- Co₄FeGe (C2/m): DFT (PBEsol) B0 218 GPa
- AlCo₂Ru (Fm3̄m), (110) surface, 8.2 Å slab: PET-OMat-S (machine-learned potential) surface energy per unit area 1.95 J m-2
- Pd₂Nb₅ (I4/mmm), (100) surface, 6.6 Å slab: DFT (PBEsol) surface energy per unit area 2.71 J m-2
- ordered Cd₀.₇₅Hg₀.₂₅S (P4̄3m), Zn_Hg center, 1 in every 4 substituted: r2SCAN meta-GGA lattice parameter a 5.860 Å, doped-site bond distance d_avg, averaged over the 4 nearest neighbours 2.360 Å, change in cell volume per atom -1.827 %
- Al₃IrNb₂ (P6₃/mmc), (101̄0) surface, 8.9 Å slab: r2SCAN meta-GGA average distance from each atom to its closest neighbor 2.604 Å, film thickness (nucleus to nucleus) 7.622 Å, minimum distance between any two atoms 2.460 Å
- Cu₂Pt₉Mo (P4/mmm), V_Pt⁰ center (site 1 of 4), 48-atom simulation cell, with respect to the elemental phases: r2SCAN+D3(BJ) formation energy E_f 1.51 eV
- YSc4O (Cmcm), Ta substituting for Y, 1 in 4: BEEF-vdW DOS within ~0.4 eV of EF 1.084 states/eV per atom
- TaV2Co5 (I4/mmm), (100) surface, 3.6 Å film: BEEF-vdW DOS within ~0.2 eV of EF 1.318 states/eV per atom
- Hg₄CdSe₃S₂ (P1): r2SCAN meta-GGA alloy formation enthalpy from the I4̄ parent compounds CdHg₄Se₅ and CdHg₄S₅ 4.952 meV per atom
- Al₁₁FeLa (P1̄), V_Al⁰ center (next to 8 Al and 2 Fe), 26-atom simulation cell, with respect to the elemental phases: r2SCAN meta-GGA formation energy E_f 0.77 eV
- ThCsS₂F (P2₁/m), (010) surface, 4.2 Å slab: PET-MAD-S 1.6 (machine-learned potential) surface energy per unit area 0.53 J m-2
- gadolinium chromate(V) (GdCrO₄) (I4₁/amd), (110) surface, 10.1 Å slab: r2SCAN meta-GGA spin polarisation of the electronic states near the Fermi level 100 %, largest local spin magnetic moment μ_spin 6.765 μB
- MgZn2SeTe2 (P3m1), neutral H interstitial, 24-atom cell: HSE06 hybrid DFT calculated largest Eg near the Fermi energy 1.707 eV, calculated ε(lowest unoccupied) − ε(highest occupied) 0.000 eV
- In₃Rh₂La₃ (P31m), Inᵢ⁰ center, 24 atoms per supercell: optB86b-vdW DOS within ~0.4 eV of EF 0.676 states/eV per atom
- Rb2KOCl (Cmcm), (110) surface, 15.8 Å film: DFT (PBEsol) surface energy per unit area 0.25 J m-2
- In₂BiLaO₆ (Pmn2₁): DFT (PBEsol) V/N 13.8 Å3/atom
- Mo₂WGe₄Si₂ (Fmm2): MACE-MPA-0 (machine-learned potential) formation energy per atom -0.18 eV/atom
- Pt₅MgP (P4/mmm), C_P center, 1 in every 4 substituted: DFT (PBEsol) DOS within ~0.4 eV of EF 0.470 states/eV per atom
- Cu2Sb-type manganese aluminum germanide: r2SCAN meta-GGA lattice parameter a 3.858 Å, c lattice constant 5.977 Å, theoretical density 5.771 g/cm³, average distance from each atom to its closest neighbor 2.521 Å, Al–neighbour distance averaged over the 9 closest atoms 2.661 Å; vs measured: a = 3.914, c = 5.933 Å (Cu2Sb type), density = 5.65 g/cm³ (tetragonal)
- In₂GeTe (I4̄2d), Sn_Ge center, 1 in every 8 substituted: HSE06 hybrid DFT calculated largest Eg near the Fermi energy 0.353 eV, calculated ε(lowest unoccupied) − ε(highest occupied) 0.353 eV
- Ba2PbRuO6 (I4/m), neutral Pb-on-Ba antisite, 30-atom cell, from the pure elements: MACE-MPA-0 (machine-learned potential) formation energy E_f 3.70 eV
- In₂AgCa₃ (P4/mmm): rev-vdW-DF2 (remark: doubtful: it includes the strain energy of another functional's geometry) formation energy per atom -0.45 eV/atom
- Mo₂Ti (P3̄m1), (101̄1) surface, 8.9 Å slab: HSE03 calculated bandgap energy 0.00 eV
- Al₅Ir₄Ti (P4/mmm), (110) surface, 8.3 Å slab: rev-vdW-DF2 (remark: doubtful: it includes the strain energy of another functional's geometry) surface energy per unit area 2.16 J m-2
- Mo₅Nb₇ (Cmmm), V_Mo⁰ center (next to 8 Nb), Mo-rich limit, 24-atom supercell: r2SCAN+rVV10 formation energy E_f 3.25 eV
- Ti5MnIr6 (P2/m), (001) surface, 13.2 Å film: HSE06 hybrid DFT (remark: not the ground state) DOS within ~0.2 eV of EF 0.382 states/eV per atom, spin polarisation of the electronic states near the Fermi level -19.21 %, largest local spin magnetic moment μ_spin 4.067 μB
- Y3Ag3Al7Ge (P-1), middle pair: r2SCAN+SOC DOS within ~0.4 eV of EF 0.377 states/eV per atom
- WRh2Co (Ama2): PET-OMat-S (machine-learned potential) softest optical mode frequency at q = 0 (negative if unstable) 97.29 cm⁻¹
- Ca₄Sr₃, (101) thin film, thickness ≈ 9 Å, indexed as {710} in the underlying cubic cell, Y substituted for the outermost Ca: HSE06 hybrid DFT (remark: doubtful: this k-mesh is coarse for a metal) work function Φ 2.75 eV
- ordered Sr₁.₅Ca₀.₅Zn (P4/mmm), (110) surface, 8.2 Å slab: HSE06 hybrid DFT calculated bandgap energy 0.00 eV
- Ti₂UO₆ (C2/m), (010) surface, 5.6 Å slab: DFT (PBEsol) largest local spin magnetic moment μ_spin 1.556 μB
- GaKH₂ (Cmcm), (001) surface, 9.0 Å slab: HSE06 hybrid DFT ionization energy 3.04 eV